HSE06+D3(BJ) run on N₄IBr₃Cl₄ in P-1 finished: formation energy = -0.18 eV/atom
SevenNet-l3i5 (machine-learned potential) run on Ba₄MgSe₅ in R-3m finished: formation energy = -1.83 eV/atom
HSE06 run on BaPd₂Sn in R-3m finished: formation energy = -0.85 eV/atom
HSE06 run on Ru₃As₂P₁₀ in P1 finished: formation energy = -0.56 eV/atom
HSE06 run on NbW2C in Cmcm finished: formation energy = 0.05 eV/atom
MACE-MPA-0 (machine-learned potential) run on InAl3P2Sb2 in C2 finished: formation energy = -0.31 eV/atom
SevenNet-0 (machine-learned potential) run on ZrNiAuAl in P-6m2 finished: formation energy = -0.59 eV/atom
LDA run on Sr₂AgSb in R-3m finished: formation energy = -0.78 eV/atom
rVV10 run on Ti₄N₄At₃Br in Fmm2 finished: formation energy = -1.28 eV/atom
PET-MAD-S 1.6 (machine-learned potential) run on LuScIn₄S₈ in C2/m finished: formation energy = -1.23 eV/atom
r2SCAN run on Ga₂Al₃As₃Sb₂ in Imm2 finished: formation energy = -0.40 eV/atom
LDA run on Cu₃In₂AlO₆ in C2/m (remark: doubtful: it includes the strain energy of another functional's geometry) finished: formation energy = -1.61 eV/atom
optB88-vdW run on GeSiC₃ in R-3m (remark: doubtful: it includes the strain energy of another functional's geometry) finished: formation energy = 0.45 eV/atom
PET-OMAD-S (machine-learned potential) run on Ti6In2CN in Fm-3m finished: formation energy = -0.82 eV/atom
MACE-MPA-0 (machine-learned potential) run on PbHg2Zn2Se5 in I-4m2 finished: formation energy = -0.42 eV/atom
r2SCAN run on Ti2PdAg in Fm-3m finished: formation energy = -0.17 eV/atom
LDA run on Cu₃Ti in Fm-3m finished: formation energy = -0.09 eV/atom
rSCAN run on MgAuCu₂ in I-4m2 finished: formation energy = -0.22 eV/atom
PBEsol run on infinite-layer SrCuO₂ in P4/mmm finished: formation energy = -1.81 eV/atom
r2SCAN run on Sr₃LaY₃O₉ in R3 finished: formation energy = -3.43 eV/atom
PBEsol run on MnCrAl in P4/nmm finished: formation energy = -0.19 eV/atom
HSE06 run on Ca₄Pd₄ZnHg in C2/m finished: formation energy = -0.77 eV/atom
optB88-vdW run on Ti₃Cu₄Ge₂ in P-62m finished: formation energy = -0.33 eV/atom
LDA run on Ca₂In₄S₅O₃ in Cm (remark: doubtful: it includes the strain energy of another functional's geometry) finished: formation energy = -1.48 eV/atom
r2SCAN run on Na2Cd2SSe2 in C2/m finished: formation energy = -0.98 eV/atom
r2SCAN+D3(BJ)-ATM run on Au₂HgSiS₃Se in Cm (remark: doubtful: it relaxed to a cell whose proportions differ from the given one's by over 8%) finished: formation energy = -0.29 eV/atom
PET-OMAD-S (machine-learned potential) run on Ba₂Cu₂STeSe in Cm finished: formation energy = -1.15 eV/atom
MACE-MPA-0+D3(BJ) (machine-learned potential) run on AgAl₂S₃I in Cm finished: formation energy = -0.91 eV/atom
r2SCAN run on RuNi4 in R-3m finished: formation energy = 0.12 eV/atom
HSE06 run on InPOTeSe₂ in P1 finished: formation energy = -0.64 eV/atom
PBEsol run on CdPbSb₂ in I-42d finished: formation energy = 0.12 eV/atom
r2SCAN run on Cu2InScO4 in P2/m finished: formation energy = -1.94 eV/atom